According to HSE06 + one-dimensional multiphonon theory, a vanadium atom occupying a silicon lattice site in zincblende carborundum (spin-polarized, total moment 0 μB at charge state +1 and 1 μB at charge state 0) (remark: other routes probably dominate; such values missed their lab check badly, and real capture can be far faster) has a direct multiphonon capture cross-section at 300 K (electron capture at charge +1) of 4.6e-23 cm², a direct multiphonon capture cross-section at 150 K (electron capture at charge +1) of 7.9e-23 cm², a direct multiphonon capture cross-section at 450 K (electron capture at charge +1) of 4.3e-23 cm², a direct multiphonon capture coefficient at 300 K (electron capture at charge +1) of 9.6e-16 cm³/s, an activation energy of the capture cross-section near 300 K (electron capture at charge +1) of -0.01 eV and a direct multiphonon capture cross-section at 300 K (hole capture at charge 0) of 2.1e-23 cm².
According to r2SCAN + one-dimensional multiphonon theory with HSE06 coupling, the Zr_C defect in diamond (carbon) (spin-polarized, total moment 0 μB at charge state 0 and 1 μB at charge state -1) (remark: such values missed their lab check badly, and real capture can be far faster) has a direct multiphonon capture cross-section at 300 K (electron capture at charge 0) of 5.7e-17 cm².
At the DD-r2SCAN + one-dimensional multiphonon theory with HSE06 coupling level, the Pt_Ti defect in tetragonal strontium titanium trioxide (spin-polarized, total moment 1 μB at charge state +1 and 0 μB at charge state 0) (remark: the carrier changes its orbital on the way; depends on the cell's size; may include a distortion of the host itself; from an extrapolated curve; such values missed their lab check badly, and real capture can be far faster) shows a direct multiphonon capture cross-section at 300 K (hole capture at charge 0) of 8.4e-16 cm².
At the r2SCAN + one-dimensional multiphonon theory with HSE06 coupling level, a nearest-neighbor V_Ga–Be_Ga pair in wurtzite gallium mononitride in P6₃mc (spin-polarized, total moment 2 μB at charge state -2 and 1 μB at charge state -3) (remark: the pair isn't bound at some charges; from an extrapolated curve; such values missed their lab check badly, and real capture can be far faster) shows a direct multiphonon capture cross-section at 300 K (electron capture at charge -2) of 2e-20 cm².
According to HSE06 + one-dimensional multiphonon theory, a nearest-neighbor V_O–Sc_Hf pair in hafnium zirconate in Pc (O position, neighbour shell 2 Hf + 1 Zr averaging 2.11 Å, spin moment 1 μB at q = -2, 0 μB at q = -3, metastable at q = -2) (remark: the pair isn't bound at some charges; depends on where the coupling is taken; such values missed their lab check badly, and real capture can be far faster) has a direct multiphonon capture cross-section at 300 K (electron capture at charge -2) of 1.2e-17 cm², a direct multiphonon capture cross-section at 150 K (electron capture at charge -2) of 6.1e-19 cm², a direct multiphonon capture cross-section at 450 K (electron capture at charge -2) of 5.5e-17 cm², a direct multiphonon capture coefficient at 300 K (electron capture at charge -2) of 1.1e-10 cm³/s and an activation energy of the capture cross-section near 300 K (electron capture at charge -2) of 0.10 eV.
According to HISS + one-dimensional multiphonon theory with HSE06 coupling, Ge on Si's site next to P on Si's site in beta-Si3N4 in P63/m (net spin 1 μB at charge 0 and 0 μB at charge -1, in a metastable form at charge 0) (remark: one charge is never the lowest (negative U); it has rearranged away from the named sites; one vibration describes it poorly; near or past the s-wave limit, so it only shows fast capture; such values missed their lab check badly, and real capture can be far faster) has a direct multiphonon capture cross-section at 300 K (electron capture at charge 0) of 2.9e-12 cm².
According to DD-r2SCAN + one-dimensional multiphonon theory with HSE06 coupling, a nearest-neighbor V_O–Hf_In pair in c-diindium trioxide (indium site having 6 oxygen neighbours, mean distance 2.19 Å, excess of spin-up over spin-down worth 1 μB at charge +2 and 0 μB at charge +1) (remark: the pair isn't bound at some charges; from an extrapolated curve; near or past the s-wave limit, so it only shows fast capture; such values missed their lab check badly, and real capture can be far faster) has a direct multiphonon capture cross-section at 300 K (electron capture at charge +2) of 1.1e-11 cm².
According to HSE06 + one-dimensional multiphonon theory, Sn on Ga's site next to a vacancy of Ga in zinc-blende GaAs in F-43m (net spin 1 μB at charge -1 and 0 μB at charge -2) (remark: from an extrapolated curve; other routes probably dominate; such values missed their lab check badly, and real capture can be far faster) has a direct multiphonon capture cross-section at 300 K (electron capture at charge -1) of 4.7e-21 cm², a direct multiphonon capture cross-section at 150 K (electron capture at charge -1) of 5.2e-24 cm², a direct multiphonon capture cross-section at 450 K (electron capture at charge -1) of 8.7e-20 cm², a direct multiphonon capture coefficient at 300 K (electron capture at charge -1) of 2.2e-13 cm³/s and an activation energy of the capture cross-section near 300 K (electron capture at charge -1) of 0.21 eV.
According to DD-r2SCAN + one-dimensional multiphonon theory with HSE06 coupling, Pb on Zr's site in monoclinic ZrO2 in P21/c (net spin 1 μB at charge -1 and 0 μB at charge -2) (remark: one charge is never the lowest (negative U); such values missed their lab check badly, and real capture can be far faster) has a direct multiphonon capture cross-section at 300 K (electron capture at charge -1) of 2.6e-22 cm².
According to DD-r2SCAN + one-dimensional multiphonon theory with HSE06 coupling, the Al_As defect in zincblende aluminium arsenide in F4̄3m (spin-polarized, total moment 3 μB at charge state +1 and 2 μB at charge state 0) (remark: the carrier changes its orbital on the way; from an extrapolated curve; such values missed their lab check badly, and real capture can be far faster) has a direct multiphonon capture cross-section at 300 K (hole capture at charge 0) of 1.4e-18 cm².
According to r2SCAN + one-dimensional multiphonon theory with HSE06 coupling, a nearest-neighbor V_Al–Sc_Al pair in w-aluminium nitride (total spin moment of 2 μB in the +1 charge state and 3 μB in the 0 charge state, with a metastable structure in the 0 charge state) (remark: the spin is unsure; may be a broken-symmetry spin state; the pair isn't bound at some charges; such values missed their lab check badly, and real capture can be far faster) has a direct multiphonon capture cross-section at 300 K (hole capture at charge 0) of 1.4e-15 cm².
At the HISS + one-dimensional multiphonon theory with HSE06 coupling level, Ge on Si's site next to interstitial Na in α-quartz SiO2 in P3221 (net spin 0 μB at charge +1 and 1 μB at charge 0, in a metastable form at charge 0) (remark: one charge is never the lowest (negative U); the carrier changes its orbital on the way; from an extrapolated curve; near or past the s-wave limit, so it only shows fast capture; such values missed their lab check badly, and real capture can be far faster) shows a direct multiphonon capture cross-section at 300 K (electron capture at charge +1) of 4.4e-13 cm².
At the DD-r2SCAN + one-dimensional multiphonon theory with HSE06 coupling level, Sr on Hf's site next to a vacancy of O in monoclinic HfO2 in P21/c (on the O site with 3 Hf neighbours at a mean 2.08 Å, net spin 0 μB at charge +2 and 1 μB at charge +1, in a metastable form at charge +1) (remark: one charge is never the lowest (negative U); from an extrapolated curve; other routes probably dominate; such values missed their lab check badly, and real capture can be far faster) shows a direct multiphonon capture cross-section at 300 K (electron capture at charge +2) of 6.6e-17 cm².
At the HSE06 + one-dimensional multiphonon theory level, F on O's site next to a vacancy of O in alpha-Al2O3 in R-3c (net spin 0 μB at charge -1 and 1 μB at charge -2) (remark: the same atoms are lower as another defect; such values missed their lab check badly, and real capture can be far faster) shows a direct multiphonon capture cross-section at 300 K (electron capture at charge -1) of 7.5e-21 cm², a direct multiphonon capture cross-section at 150 K (electron capture at charge -1) of 8.3e-23 cm², a direct multiphonon capture cross-section at 450 K (electron capture at charge -1) of 1e-19 cm², a direct multiphonon capture coefficient at 300 K (electron capture at charge -1) of 1.4e-13 cm³/s and an activation energy of the capture cross-section near 300 K (electron capture at charge -1) of 0.18 eV.
According to HSE06 + one-dimensional multiphonon theory, Mo on Sn's site in rutile SnO2 in P42/mnm (net spin 0 μB at charge +2 and 1 μB at charge +1) (remark: other routes probably dominate; such values missed their lab check badly, and real capture can be far faster) has a direct multiphonon capture cross-section at 300 K (electron capture at charge +2) of 4.2e-16 cm², a direct multiphonon capture cross-section at 150 K (electron capture at charge +2) of 3.8e-16 cm², a direct multiphonon capture cross-section at 450 K (electron capture at charge +2) of 5.8e-16 cm², a direct multiphonon capture coefficient at 300 K (electron capture at charge +2) of 1e-08 cm³/s and an activation energy of the capture cross-section near 300 K (electron capture at charge +2) of 0.02 eV.
According to r2SCAN + one-dimensional multiphonon theory with HSE06 coupling, Pd on Cd's site in zinc-blende CdTe in F-43m (net spin 2 μB at charge 0 and 1 μB at charge -1) (remark: from an extrapolated curve; other routes probably dominate; such values missed their lab check badly, and real capture can be far faster) has a direct multiphonon capture cross-section at 300 K (electron capture at charge 0) of 2.5e-22 cm² and a direct multiphonon capture cross-section at 300 K (hole capture at charge -1) of 2.2e-19 cm².
At the DD-r2SCAN + one-dimensional multiphonon theory with HSE06 coupling level, C on O's site next to a vacancy of O in beta-Ga2O3 in C2/m (on the O site with 4 Ga neighbours at a mean 2.01 Å and the O site with 3 Ga neighbours at a mean 1.87 Å, net spin 1 μB at charge -1 and 0 μB at charge -2, in a metastable form at charge -1) (remark: one charge is never the lowest (negative U); such values missed their lab check badly, and real capture can be far faster) shows a direct multiphonon capture cross-section at 300 K (electron capture at charge -1) of 3.9e-18 cm².
According to r2SCAN + one-dimensional multiphonon theory with HSE06 coupling, S on Si's site next to Te on Si's site in diamond cubic Si in Fd-3m (net spin 1 μB at charge +1 and 0 μB at charge 0) (remark: depends on the cell's size; other routes probably dominate; such values missed their lab check badly, and real capture can be far faster) has a direct multiphonon capture cross-section at 300 K (electron capture at charge +1) of 1.4e-14 cm².
According to r2SCAN + one-dimensional multiphonon theory with HSE06 coupling, interstitial P in zinc-blende InP in F-43m (net spin 1 μB at charge 0 and 0 μB at charge -1) (remark: one charge would lose its carrier to a band; such values missed their lab check badly, and real capture can be far faster) has a direct multiphonon capture cross-section at 300 K (electron capture at charge 0) of 4.6e-18 cm².
According to HISS + one-dimensional multiphonon theory with HSE06 coupling, a nearest-neighbor Oᵢ–Hf_In pair in indium gallium zinc oxide in P2/m (ordered cation arrangement, at the In site with 6 O nearest neighbours, mean distance 2.19 Å, net magnetization 1 μB in charge state +2 and 0 μB in charge state +1) (remark: such values missed their lab check badly, and real capture can be far faster) has a direct multiphonon capture cross-section at 300 K (hole capture at charge +1) of 1.4e-19 cm².
At the r2SCAN + one-dimensional multiphonon theory with HSE06 coupling level, the Os_Mg defect in periclase (magnesium monoxide) (spin-polarized, total moment 1 μB at charge state +1 and 0 μB at charge state 0) (remark: the carrier changes its orbital on the way; from an extrapolated curve; other routes probably dominate; such values missed their lab check badly, and real capture can be far faster) shows a direct multiphonon capture cross-section at 300 K (hole capture at charge 0) of 1.5e-24 cm².
According to HISS + one-dimensional multiphonon theory with HSE06 coupling, the Au_Ge defect in rutile germanium(IV) oxide in P4₂/mnm (total spin moment of 0 μB in the +1 charge state and 1 μB in the 0 charge state, with a metastable structure in the 0 charge state) (remark: the carrier changes its orbital on the way; from an extrapolated curve; other routes probably dominate; such values missed their lab check badly, and real capture can be far faster) has a direct multiphonon capture cross-section at 300 K (electron capture at charge +1) of 1.1e-17 cm².
At the HSE06 + one-dimensional multiphonon theory level, the S_Zn defect in zincblende zinc monosulfide (spin-polarized, total moment 0 μB at charge state 0 and 1 μB at charge state -1) (remark: the carrier changes its orbital on the way; one vibration describes it poorly; from an extrapolated curve; such values missed their lab check badly, and real capture can be far faster) shows a direct multiphonon capture cross-section at 300 K (electron capture at charge 0) of 1.8e-15 cm², a direct multiphonon capture cross-section at 150 K (electron capture at charge 0) of 3.2e-15 cm², a direct multiphonon capture cross-section at 450 K (electron capture at charge 0) of 1.3e-15 cm², a direct multiphonon capture coefficient at 300 K (electron capture at charge 0) of 4.8e-08 cm³/s and an activation energy of the capture cross-section near 300 K (electron capture at charge 0) of -0.02 eV.